Computed values

tetragonal AuAg$_{2}$Sn (P4/mmm) | DFT-r2SCAN | N(E) within ~0.4 eV of E$_{F}$: 0.293 states/eV per atom
orthorhombic Cd$_{5}$Hg$_{3}$Se$_{2}$Te$_{6}$ (Pmm2) | DFT-HSE06 | calculated max. energy gap near E$_{F}$: 0.674 eV | calculated ε(lowest unoccupied) − ε(highest occupied): 0.674 eV
stibnite Sb$_{2}$S$_{3}$, As-for-S substitution (2-fold site), 1 out of 24 | DFT (LDA) (remark: doubtful: it includes the strain energy of another functional's geometry) | substitution energy: 1.83 eV
rhombohedral CaYSe$_{2}$ (R$\bar{3}$m), Cl-for-Se substitution, 1 out of 14 | DFT-r2SCAN | substitution energy: 1.17 eV
tetragonal MgCu$_{2}$GeSe$_{4}$ (1 0 0) surface (I$\bar{4}$2m), 14.3-Å-thick slab | DFT-r2SCAN | calculated direct band gap: 0.734 eV
tetragonal NbWCr$_{2}$ (P4/mmm), Hf-for-W substitution, 1 out of 8 | DFT (LDA) (remark: doubtful: it includes the strain energy of another functional's geometry) | substitution energy: 0.22 eV
LaAuN (P4/nmm), (100) surface, 7.3 Å film | DFT-PBEsol | specific surface energy: 1.31 J m-2
Ta2TiNb12 (I4/m) | DFT-HSE06 | atomic volume: 17.8 Å3/atom
orthorhombic SrLaCo (1 0 0) surface (Cmcm), 3.9-Å-thick slab | DFT-PBEsol (remark: doubtful: a label or description may not fit the structure that was computed) | N(E) within ~0.2 eV of E$_{F}$: 1.458 states/eV per atom
monoclinic BaSr$_{2}$Mg$_{3}$O$_{6}$ (C2) | DFT-r2SCAN | atomic volume: 15.8 Å3/atom
tetragonal Cs$_{2}$OsO$_{4}$ (I$\bar{4}$2m) | MACE-MPA-0 (machine-learned potential) | formation energy: -1.54 eV/atom
cubic Np$_{4}$As$_{3}$P (Im$\bar{3}$m) | LDA+SOC | N(E) within ~0.4 eV of E$_{F}$: 2.442 states/eV per atom | highest spin magnetic moment among all atomic sites: 3.181 Bohr magnetons | maximum absolute local orbital moment: 2.545 Bohr magnetons
Pd2Cu3Ga8 (Cmmm), Si substituting for Ga (next to 4 Cu, 4 Ga and 2 Pd), 1 in 16 | DFT-PBEsol | N(E) within ~0.4 eV of E$_{F}$: 0.312 states/eV per atom
InSbSe (Cm), sheet, 1 layer | PET-OMat-S+D3(BJ) (machine-learned potential) | formation energy: -0.16 eV/atom
monoclinic Rb$_{2}$VF$_{2}$Cl$_{4}$ (C2/m), S-for-Cl substitution (site 1 of 2), 1 out of 16 | HSEsol | calculated max. energy gap near E$_{F}$: 2.483 eV | calculated ε(lowest unoccupied) − ε(highest occupied): 2.483 eV | total magnetization of the cell: 3 Bohr magnetons | highest spin magnetic moment among all atomic sites: 0.817 Bohr magnetons
Au2Zn3Sn2 (P63/mmc), neutral Au interstitial, 42-atom cell, from the pure elements | DFT-HSE06 (remark: doubtful: it includes the strain energy of another functional's geometry) | E$_{f}$: 0.79 eV